Calculated properties

Compound & Space group & Method & Result & measured \\
\hline
Heusler LiAg2In & Fm-3m, cubic & r²SCAN & E_form -0.22 eV atom⁻¹ & - \\
Rb2WO4 & C2/m & HSE06 & calculated bandgap 6.18 eV & - \\
anti-Ruddlesden–Popper Ba4As2O & I4/mmm & r2SCAN with independent particles and r2SCAN's gap, where absorption reaches 1 per μm & absorption onset (α = 1 μm⁻¹) 1.04 eV & - \\
K2NaVO4 & P21/m, monoclinic & r²SCAN & E_form -2.38 eV atom⁻¹ & - \\
Sr2Pb & Pnma, orthorhombic & r²SCAN & E_form -0.72 eV atom⁻¹ & - \\
TiSnO4 & P2/c, monoclinic & r²SCAN & theoretical density 5.79 g/cm^3; energy above the convex hull of competing phases 21 meV per atom; cohesive energy Ec 5.80 eV atom⁻¹ & - \\
zinc-blende LiF & F-43m & r²SCAN & theoretical density 2.18 g/cm^3; energy above the convex hull of competing phases 44 meV per atom; cohesive energy Ec 4.36 eV atom⁻¹ & LiF (Fm-3m): cohesive energy = 849 kJ/mol (298 K, enthalpy of atomization at 25 C); LiF (phase not stated): density = 2.64 g/cm³ (single crystal, 4 K) \\
Be2ThF8 & I-4m2 & r²SCAN & E_form -3.87 eV atom⁻¹ & - \\
Pt8Si & Cmmm, orthorhombic & r²SCAN & mean atomic volume 15.4 A^3/atom & - \\
LaB2N3 & Cm, monoclinic & r²SCAN & net magnetization 0.00 μ_B/atom & - \\
RbKCl2F2 & I4mm, tetragonal & r²SCAN & E_form -2.00 eV atom⁻¹ & - \\
NaPdH3 & Pm-3m, cubic & linear response in r2SCAN & electron-phonon coupling constant λ 0.33 & - \\